Computed values

- InGaZnO4 in a low-density amorphous state at 5.24 g/cm³, Ga atom (bonded to 5 O; 3.67 Å from the defect) at interstitial H (charge -1; as a hydroxyl; nearest metals In at 2.6 Å, Zn at 2.6 Å, Ga at 3.0 Å, Ga at 3.0 Å and Ga at 3.1 Å): LAK on r2SCAN geometries (remark: such values missed their lab check; a learned potential made the glass; metals trap two of the electrons, and in HSE06 such forms are almost never as stable as charge +1) quadrupole coupling C_Q of ⁷¹Ga 18.6 MHz